formula; space group; theory; lowest optical vibration at Γ [cm⁻¹]; highest vibration at Γ, with the longitudinal shift [cm⁻¹]
orthorhombic Cs2NiP2; No. 63; r2SCAN+rVV10; 43; 505